DFT (LDA) run on LaPtAuZn2 (P4/nmm) (remark: doubtful: it includes the strain energy of another functional's geometry) finished: ΔHf = -0.66 eV/atom
DFT-PBEsol run on Hf₄InC₂As (No. 187) finished: ΔHf = -0.91 eV/atom
DFT-PBEsol run on VMn₈ (No. 139) finished: ΔHf = 0.01 eV/atom
DFT-r2SCAN run on CsKPH₅ (No. 8) finished: ΔHf = -0.11 eV/atom
DFT-r2SCAN run on Ac2SeTeBr2 (P-3m1) finished: ΔHf = -2.03 eV/atom
mBEEF run on YLuTa₂N₄O₂ (No. 42) (remark: doubtful: it includes the strain energy of another functional's geometry) finished: ΔHf = -1.97 eV/atom
HSE06+D3(BJ) run on AgCuBi₂O₂S₂ (No. 115) (remark: doubtful: it includes the strain energy of another functional's geometry) finished: ΔHf = -0.75 eV/atom
PET-MAD-S 1.6 (machine-learned potential) run on BaPbAl₄Se₄Te₄ (No. 21) finished: ΔHf = -1.01 eV/atom
DFT-PBEsol run on TaW3C2N2 (Cm) finished: ΔHf = -0.59 eV/atom
SCAN+rVV10 run on KScSiSe2S2 (P21) (remark: doubtful: it includes the strain energy of another functional's geometry) finished: ΔHf = -1.42 eV/atom
SevenNet-l3i5 (machine-learned potential) run on Be₂Si₂PAs₃ (No. 5) finished: ΔHf = -0.26 eV/atom
DFT-PBEsol run on Ba₄PtAg (No. 12) finished: ΔHf = -0.36 eV/atom